Calculated properties

At the PBEsol level, a (010) slab of MgY$_{2}$Te$_{4}$ (space group C2/m) (film thickness 8.5 Å) shows an ionization energy of 5.61 eV.
According to r2SCAN, a (101) slab of PdZnIn$_{4}$ (space group P4/mmm) (film thickness 7.4 Å) has a mean distance to the nearest neighbour of 2.748 Å, a distance between the film's outermost nuclei of 5.616 Å and a shortest distance between two atoms of 2.714 Å.
At the HSE06 level, a neutral Sc vacancy (site 1 of 3) in Sc3PTe (space group P-1) (30-atom cell) shows a density of states within about 0.4 eV of the Fermi level of 0.534 states/eV per atom.
According to SevenNet-0 (machine-learned potential), a neutral vacant P site (site 2 of 2) in ordered K$_{0.5}$Na$_{0.5}$MgP (space group P4mm) (24-atom supercell, elemental reference states) has a formation energy of 2.75 eV.
According to HSE03, neutral Au on the Pd site (next to 2 Au and 10 Pd) in Pd$_{7}$Au$_{2}$ (space group P-31m) (calculated in a cell of 27 atoms) has a density of states within about 0.4 eV of the Fermi level of 1.041 states/eV per atom.
According to BEEF-vdW, Zr3MoAl2N2 (space group P3m1) has a calculated band gap of 0.00 eV.
According to HSE12, a film with its surfaces parallel to the (11-20) planes of Li$_{2}$TlAsI$_{6}$ (about 11 Å thick, orientation given in the ordered crystal's axes, with chlorine in place of the outermost iodine) (remark: doubtful: a label or description may not fit the structure that was computed) has a calculated band gap of 2.68 eV.
According to HSE06, neutral Sc on the Ge site in Sc$_{4}$GeS$_{2}$ (space group P2$_{1}$/m) (28-atom supercell, elemental reference states) (remark: doubtful: it includes the strain energy of another functional's geometry) has a formation energy of 3.60 eV.